First-principles data

crystal & symmetry & functional & result \\
\hline
ZrNi$_{2}$Zn$_{20}$ & Fd$\bar{3}$m & r2SCAN meta-GGA & nearest neighbours (Ni–Zn) 2.43 Å; nearest neighbours (Zn–Zn) 2.52 Å; nearest neighbours (Zr–Zn) 2.97 Å \\
Ca$_{3}$EuCl$_{4}$F$_{4}$ & P4mm & r2SCAN meta-GGA & computed least direct gap 1.24 eV \\
SrTaNbIr$_{2}$ & I$\bar{4}$m2 & r2SCAN meta-GGA & interband ε2 (3 eV) 12; interband ε2 (5 eV) 14 \\
Zr$_{3}$Ru$_{2}$IrGa$_{3}$ & P$\bar{6}$2m & r2SCAN meta-GGA & states at the Fermi level per eV per atom of its element (Zr 4d) 0.67; states at the Fermi level per eV per atom of its element (Ru 4d) 0.63; states at the Fermi level per eV per atom of its element (Ir 5d) 0.56; states at the Fermi level per eV per atom of its element (Ga 4s) 0.027; states at the Fermi level per eV per atom of its element (Ga 4p) 0.43 \\